Computed values

Within SevenNet-l3i5 (machine-learned potential), ordered SnS$_{0.2}$Se$_{0.6}$Te$_{0.2}$ (space group R3m) (uniaxial strain ∥ [0001]: -0.75%) is found to have a lowest q = 0 optical phonon frequency ν$_{opt}$ (minus sign if imaginary) of 28.17 cm^-1.

Hf$_2$TaN (hafnium tantalum nitride) (space group Cmmm) was studied in PBEsol, where its lowest q = 0 optical phonon frequency ν$_{opt}$ (minus sign if imaginary) equals 117.3 cm^-1.